Calculated properties

Crystal & Case & Theory & Remark & Result \\
\hline
Mn-substituted 3C-SiC (F-43m) at a doping level of 1.5×10²¹ atoms/cm³ (3.12% of Si lattice positions) & neutral dopants on a regular lattice, r2SCAN cell of the dopant-free crystal, SOC off & HSE06 on r2SCAN geometries & not checked against measurements & theoretical centroid of the lowest majority-spin in-gap impurity band above the VBM 1.49 eV; theoretical bottom of the lowest-lying majority-spin impurity band within the bandgap, relative to the VBM 1.49 eV; theoretical E$_{IB}$,top − E$_{VBM}$ for the lowest majority-spin in-gap impurity band 1.84 eV; occupation of the lowest in-gap majority-spin impurity band 100 %; fraction on Mn of the lowest majority-spin impurity band in the gap 44 %; Mn neighbor projection of the lowest majority-spin in-gap impurity band 29 % \\
zinc-blende SiC (3C, F-43m) containing 7.6×10²⁰ O atoms/cm³ in place of 1.56% of the Si atoms & ordered neutral dopants, lattice constants fixed at pristine r2SCAN values, dopant site symmetry mm2, SOC neglected & r2SCAN & not checked against measurements & theoretical centroid of the lowest majority-spin in-gap impurity band above the VBM 0.05 eV; theoretical bottom of the lowest-lying majority-spin impurity band within the bandgap, relative to the VBM -0.05 eV; theoretical E$_{IB}$,top − E$_{VBM}$ for the lowest majority-spin in-gap impurity band 0.14 eV; occupation of the lowest in-gap majority-spin impurity band 100 %; fraction on O of the lowest majority-spin impurity band in the gap 14 %; O neighbor projection of the lowest majority-spin in-gap impurity band 34 % \\